Q: What does DFT (r2SCAN) give for C15 HfCo$_2$?
A: The density is 12.04 g/cm³, the mean distance to the nearest neighbour is 2.576 Å, the lattice constant a is 6.890 Å and the mean distance from the Co site to its 6 nearest neighbours is 2.436 Å.
Experiment gives it a = 6.896 Å (C15, 298 K).